DFT results

a Si vacancy near the interface of SiO2 on 4H-SiC(1-100), 0.2 Å into the 4H-SiC from interface 2, at a site bonded to 3 C + 1 O by HISS (remark: one site in one model; shallow levels aren't counted; the defect moves or rebonds away from this site; a broken-symmetry spin state) → favoured charge state with the Fermi energy at the 4H-SiC VBM 2 e, most stable charge state when EF lies at the CBM of 4H-SiC -3 e